DFT results

formula & symmetry & system & theory & remark & result \\
\hline
Ag$_2$PbBr$_4$ & C2/m, No. 12 & +0.75% biaxial strain in the (010) plane & r2SCAN meta-GGA & doubtful: it relaxed to a cell whose proportions differ from the given one's by over 8% & lowest ω$_{opt}$(Γ) (< 0 if imaginary) 15.78 cm^-1 \\
Cu2Au7 & P-31m & - & PET-OMat-S (machine-learned potential) & - & formation energy from the elements -0.01 eV/atom \\
Mg3AuZn2 & P4/mmm & - & vdW-DF3-opt2 & doubtful: it includes the strain energy of another functional's geometry & formation energy from the elements -0.27 eV/atom \\
BaSrPt$_2$Ni$_2$ & Imm2, No. 44 & - & DFT (PBEsol) & - & mean atomic volume 18.3 Å³ per atom \\